Computed values

| compound | symmetry | case | functional | remark | result |
|---|---|---|---|---|---|
| BaMnPF | P4/nmm | neutral H interstitial, 32-atom cell, from the pure elements | DFT (PBEsol) | - | defect formation energy 0.10 eV |
| trigonal Cd₄HgZnSe₆ | P3m1 | Cu atom occupying a Cd lattice site (Cu_{Cd}) (site 3 of 4), site fraction 1/16 | r²SCANh | doubtful: a missing or small moment may come from starting with too little spin, or none | calculated widest band gap in the vicinity of the Fermi level 0.759 eV; calculated E_LUMO − E_HOMO 0.000 eV; cell spin magnetic moment 0.000 Bohr magnetons; largest on-site spin moment 0.000 Bohr magnetons |
| tetragonal Ag₅Ga₄ | I4/mmm | - | WC | - | calculated band gap Eg 0.00 eV |
| BaPd2Au4 | I4/mmm | neutral Au-on-Ba antisite, 28-atom cell, from the pure elements | OFR2 | doubtful: it includes the strain energy of another functional's geometry | defect formation energy 3.70 eV |
| monoclinic TaSn₄S₅Se₅ | Cm | two-dimensional crystal, layer count 2 | r²SCAN+D3(BJ) | doubtful | work function φ 5.48 eV |
| monoclinic RhAsP | P2₁/c | - | TPSS | - | hole effective mass (harmonic mean over directions) 0.242 mₑ; median optical excitation energy 2.947 eV |
| LiH₂N | - | neutral H vacancy (V_{H}) in a sheet, supercell of 48 atoms | r2SCAN meta-GGA | doubtful: the result may have an error that comes from the set-up or the analysis | largest on-site spin moment 0.287 Bohr magnetons |
| monoclinic SrAg₃Ga₂(1 1 0) surface | C2/m | 4.1 Å thick | DFT (PBEsol) | - | average DOS within approximately ±0.2 eV of the Fermi level 0.632 states/eV per atom |
| tetragonal CoPtCu(1 1 0) surface | P4mm | 3.8 Å thick | r2SCAN meta-GGA | - | avg. NN distance rNN 2.434 angstrom; film thickness t from the outermost nuclear positions 2.025 angstrom; separation of the closest pair of atoms 2.291 angstrom |
| trigonal LaMnSbO₆(11-20) surface | P312 | 7.7 Å thick | HISS | - | electron affinity (EA) 4.36 eV |
| monoclinic Y₃Co₂Sn₃(0 1 0) surface | C2/m | 8.6 Å thick | AM05 | doubtful: it includes the strain energy of another functional's geometry | surface energy per unit area 1.65 J m-2 |
| tetragonal Co₂Pt(0 0 1) surface | I4₁/amd | 11.0 Å thick | DFT (PBEsol) | - | net spin moment 1.36 μB/atom |
| monoclinic CaH₄SeO₆ | C2/c | S atom occupying an O lattice site (S_{O}) (next to 2 H and 1 Se), site fraction 1/12 | r2SCAN meta-GGA | - | volume change per atom 3.359 % |
| trigonal CsInBiH | P3m1 | - | DFT (PBEsol) | doubtful: the gap is so narrow that the bands may be crossed or inverted | calculated band gap Eg 0.07 eV |
| orthorhombic MnCo₂Pt₅ | Fmm2 | - | MGGAC | - | net spin moment 1.24 μB/atom |
| Sb4SeTe5 | Imm2 | - | r2SCAN meta-GGA | - | lattice constant a 4.370 angstrom; cell length b 6.256 angstrom; c lattice constant 22.61 angstrom |
| orthorhombic Y₂AgSe(0 0 1) surface | Cmcm | 4.1 Å thick | DFT (PBEsol) | - | average DOS within approximately ±0.2 eV of the Fermi level 0.849 states/eV per atom |
| tetragonal Rb₂TiCl₄Br₂(1 0 1) surface | I4/mmm | 11.7 Å thick | SevenNet-0+D3(BJ) (machine-learned potential) | - | surface energy per unit area 0.15 J m-2 |
| tetragonal SrMgAg₅(1 0 0) surface | I-4m2 | 10.8 Å thick | HISS | doubtful: it includes the strain energy of another functional's geometry | surface energy per unit area 0.84 J m-2 |
| rhombohedral SrMoF₆ | R-3 | - | DFT (PBEsol) | - | average DOS within approximately ±0.4 eV of the Fermi level 0.516 states/eV per atom; spin polarisation near the Fermi level 100 %; largest on-site spin moment 1.234 Bohr magnetons |
| monoclinic ZrTi₆Ge₄ | C2/m | - | N12 | - | average DOS within approximately ±0.4 eV of the Fermi level 1.020 states/eV per atom |
| rhombohedral HfZr₂MoC₄(11-20) surface | R3m | 6.5 Å thick | HSE06 hybrid DFT | doubtful: it includes the strain energy of another functional's geometry | surface energy per unit area 3.15 J m-2 |
| hexagonal NbSe₂ (niobium(IV) selenide) | P6₃/mmc | Y atom occupying a Nb lattice site (Y_{Nb}) (site 2 of 2), site fraction 1/12 | HSE06+D3(BJ) | - | average DOS within approximately ±0.4 eV of the Fermi level 0.490 states/eV per atom |
| Rb2PdH4 | P42/mnm | - | BLYP | - | GH 4.91 GPa; Young's modulus (Voigt–Reuss–Hill average) 12.81 GPa; C11 18.39 GPa; C12 10.07 GPa; C13 6.10 GPa; C33 17.97 GPa |
| tetragonal TaAuAg(1 1 0) surface | P4/nmm | 4.0 Å thick | HSE06 hybrid DFT | doubtful: it includes the strain energy of another functional's geometry | surface energy per unit area 1.58 J m-2 |
| rhombohedral Y₃MoO₆ | R-3 | - | HISS | - | calculated widest band gap in the vicinity of the Fermi level 3.871 eV; calculated E_LUMO − E_HOMO 3.871 eV; largest on-site spin moment 2.052 Bohr magnetons |
| trigonal Ru₂BiO₆ | P-31m | - | HISS | - | average DOS within approximately ±0.4 eV of the Fermi level 0.432 states/eV per atom |
| tetragonal Co₃Al₂Si | P4/mmm | - | PBEsol+DMFT | - | largest screened d-shell local moment in the paramagnetic phase 0.268 Bohr magnetons; largest equal-time local magnetic moment of any d shell 1.325 Bohr magnetons; QP mass enhancement 1.530 |
| wurtzite-stannite MgCu₂SiSe₄ | - | O atom occupying a Se lattice site (O_{Se}) (site 3 of 3), site fraction 1/16 | DFT (PBEsol) | - | energy of substitution -1.94 eV |
| tetragonal V₅Mo₄Rh(1 1 0) surface | P4/mmm | 4.3 Å thick | r2SCAN meta-GGA | - | work function φ 4.59 eV |
| tetragonal PrTiGe(1 0 0) surface | P4/nmm | 4.0 Å thick | PBEsol+SOC | - | largest on-site spin moment 2.164 Bohr magnetons; max. abs. orbital moment on a single atom 1.572 Bohr magnetons |
| tetragonal PdAgZn₂ | P4/mmm | Fe atom occupying a Pd lattice site (Fe_{Pd}), site fraction 1/8 | SevenNet-l3i5 (machine-learned potential) | doubtful: it relaxed to a cell whose proportions differ from the given one's by over 8% | energy of substitution 1.54 eV |